r2SCAN+rVV10 predicts that the band of the antisymmetric Si-C stretch of CH3 bonded to Si (mixed with the antisymmetric Si-N stretch of N bonded to three Si; the higher in wavenumber of 2 such; one mode per cell) at the reacting site after the step N-H* + SiMe3(NMe2) → N-SiMe3* + HNMe2 on a-Si3N4 with NH2 and NH surface densities of 4.3 and 4.3 nm⁻² (computational cell 1.2 nm² in area) (remark: one small patch, and a learned potential made the glass; the product may have lower forms) has a ⟨d⟩ of the stretching bonds of 1.872 Å and a longitudinal Cartesian force constant between the bonded atoms of 14.5 eV/Å².
rev-vdW-DF2 gives the band of the antisymmetric C-H stretch of CH3 bonded to N (the lower in wavenumber of 2 such; 9 modes per cell) at the reacting site after the step Ge-H* + Hf(NMe2)4 → Ge-Hf(NMe2)3* + HNMe2 on H-passivated Ge(111) surface with one H bonded to each top-layer Ge (computational cell 1.2 nm² in area) (remark: the product may have lower forms) a ⟨d⟩ of the stretching bonds of 1.109 Å.
PBEsol gives the band of the Si-H stretch of SiH bonded to three Rh (one mode per cell) at the reacting site before the step SiH3* → SiH2* + H* (earlier: SiH4 dissociates at its bond to H) on adsorbate-free Rh(111) (computational cell 1.0 nm² in area) (remark: two H had left the Si atom beforehand, which the equation doesn't show) a ⟨d⟩ of the stretching bonds of 1.505 Å.
PBEsol predicts that the band of the symmetric Si-H stretch of SiH3 bonded to Ge (one mode per cell) at the reacting site after the step Si2H6(g) → SiH3* + SiH3* (at two bonded surface atoms (bare Si and bare Ge)) on otherwise H-covered Si(110) (1.3 nm² cell) (remark: the product may have lower forms) has a ⟨d⟩ of the stretching bonds of 1.501 Å.
PBEsol predicts that the band of the Si-O stretch of O bonded to Hf and Si (mixed with the Hf-O stretch of O bonded to Hf and Si; O-C stretch of CH3 bonded to O; one mode per cell) at the reacting site before the step O-Hf(OMe)3* + H2O → O-Hf(OH)(OMe)2* + MeOH (earlier: Hf(OMe)4 monomer binds at O-H and loses OMe as MeOH) on α-cristobalite SiO2(101) with 4.9 single silanols per nm² (1.6 nm² cell) has a ⟨d⟩ of the stretching bonds of 1.614 Å.
r2SCAN+rVV10 gives the band of the antisymmetric Ga-N stretch of N bonded to three Ga and Hf (the 3rd highest in wavenumber of 3 such; one mode per cell) at the reacting site after the step HfCl4 → HfCl3* + Cl* on bare (10-10) surface of GaN (computational cell 1.0 nm² in area) (remark: the product may have lower forms) a ⟨d⟩ of the stretching bonds of 1.996 Å and a longitudinal Cartesian force constant between the bonded atoms of 5.1 eV/Å².
PBEsol gives the band of the antisymmetric W-F stretch of F bonded to W (the higher in wavenumber of 2 such; 2 modes per cell) at the reacting site after the step O-WF5* + H2O → O-WF4(OH)* + HF (earlier: WF6 binds at O-H and loses F as HF) on amorphous InGaZnO4 slab bearing 6.9 OH per square nanometer of surface (computational cell 1.2 nm² in area) (remark: one small patch, and a learned potential made the glass; the product may have lower forms) a ⟨d⟩ of the stretching bonds of 1.916 Å.
rev-vdW-DF2 gives the band of the symmetric Si-C stretch of CH3 bonded to Si (one mode per cell) at the reacting site before the step Cl* + SiMe3* → SiMe3Cl (earlier: SiMe3Cl dissociates at its bond to Cl) on adsorbate-free Ir(111) (computational cell 1.0 nm² in area) a ⟨d⟩ of the stretching bonds of 1.891 Å.
r2SCAN+rVV10 predicts that the band of the symmetric Ru-F stretch of F bonded to two Ru (one mode per cell) at the reacting site after the step WF6 → WF5* + F* on (2×2)-O/Ru(0001), 0.25 ML in hcp hollow sites (computational cell 1.0 nm² in area) (remark: the product may have lower forms) has a ⟨d⟩ of the stretching bonds of 2.152 Å and a longitudinal Cartesian force constant between the bonded atoms of 4.4 eV/Å².
PBEsol predicts that the band of the antisymmetric Hf-O stretch of O bonded to two Hf and Mo (mixed with the skeletal bend at Mo bonded to Cl and five O; skeletal bend at Hf bonded to seven O; one mode per cell) at the reacting site before the step O-H* + O-MoO2Cl* → (O)2MoO2* + HCl (earlier: MoO2Cl2 binds at O-H and loses Cl as HCl) on hydroxylated m-HfO2(001) (7.6 μ-OH per nm²) (computational cell 1.1 nm² in area) has a ⟨d⟩ of the stretching bonds of 2.047 Å.
r2SCAN+rVV10 gives the band of the antisymmetric C-H stretch of CH3 bonded to C (the highest in wavenumber of 3 such; one mode per cell) at the reacting site after the step ZnEt2 → ZnEt* + Et* on bare Mo(110) (1.1 nm² cell) (remark: the product may have lower forms) a ⟨d⟩ of the stretching bonds of 1.092 Å and a longitudinal Cartesian force constant between the bonded atoms of 30.5 eV/Å².
r2SCAN+rVV10 gives the band of the O-H stretch of weakly hydrogen-bonded OH bonded to Si (3 modes per cell) at the reacting site after the step O-H* + HfCl4 → O-HfCl3* + HCl on (0001) face of 4H-SiC with each surface silicon capped by a single OH group (computational cell 1.0 nm² in area) (remark: an idealized termination; the product may have lower forms) a ⟨d⟩ of the stretching bonds of 0.969 Å, a longitudinal Cartesian force constant between the bonded atoms of 46.6 eV/Å² and a H···O hydrogen-bond length of 2.35 Å.
r2SCAN+rVV10 predicts that the band of the antisymmetric N-C stretch of CH3 bonded to N (the higher in wavenumber of 2 such; one mode per cell) at the reacting site after the step SiMe2(NMe2)2 → SiMe2(NMe2)* + NMe2* on adsorbate-free α-Al2O3(0001) (computational cell 1.4 nm² in area) (remark: other bonds also changed, which the equation doesn't show; the product may have lower forms) has a ⟨d⟩ of the stretching bonds of 1.443 Å and a longitudinal Cartesian force constant between the bonded atoms of 21.2 eV/Å².
r2SCAN+rVV10 gives the band of the symmetric N-C stretch of CH3 bonded to N (one mode per cell) at the reacting site after the step SiMe3(NMe2) → SiMe3* + NMe2* on bare (100) surface of MgO (computational cell 1.4 nm² in area) (remark: the product may have lower forms) a ⟨d⟩ of the stretching bonds of 1.437 Å and a longitudinal Cartesian force constant between the bonded atoms of 19.8 eV/Å².
rev-vdW-DF2 predicts that the band of the O-H stretch of weakly hydrogen-bonded OH bonded to three La (the higher in wavenumber of 2 such; one mode per cell) at the reacting site before the step O-H* + O-HfCl3* → (O)2HfCl2* + HCl (earlier: HfCl4 binds at O-H and loses Cl as HCl) on hydroxylated (0001) face of La2O3 in the hexagonal phase with an areal density of 10.0 OH per nm² (computational cell 1.2 nm² in area) (remark: one of several forms of this termination) has a ⟨d⟩ of the stretching bonds of 0.975 Å.